Compound  Theory  Optical absorption edge at 1 μm⁻¹ (direct transitions only) [eV]  Calculated absorption onset energy minus bandgap [eV]  Optical absorption edge at 10 μm⁻¹ (direct transitions only) [eV]  Optical absorption coefficient for vertical transitions at a wavelength of 589 nm [per μm]  Maximum theoretical PV efficiency for a 0.5-micrometer-thick absorber (direct absorption only) [%]
Ruddlesden–Popper Li2La2Ti3O10  r2SCAN shifted to the HSE06 gap  4.09  0.46  4.74  0.00  0.1